Compound  Space group  expt.  Theory  Calculated widest gap in the density of states around EF [eV]  Calculated HOMO-LUMO gap [eV]
NiAs2  P-1, no. 2  NiAs2 (β, rammelsbergite, marcasite type, Pnnm): band gap 0.05 eV (ceramic, approximate thermal gap from 400-500 K data, sintered sample, resistivity versus temperature)  DFT-PBE  0.225  0.225
Ti2Pt2GeSi  R3m, no. 160  -  PBEsol0  2.394  2.394